First-principles data

HSE06 gives cation-codoped polar orthorhombic HfO2 containing Al (3.12% of cation sites) and Nb (3.12% of cation sites) (zero stress, one Hf30AlNbO64 special quasirandom structure (SQS)) (remark: not checked against measurements) a ⟨ε∞⟩ of 4.44.

r2SCAN+rVV10 gives P42/nmc ZrO2 containing 3.12 cation% Sn and non-compensating O vacancies on 3.12% of the O sublattice (zero stress, one Zr31SnO62 special quasirandom structure (SQS)) (remark: not checked against measurements) a ⟨ε∞⟩ of 5.43.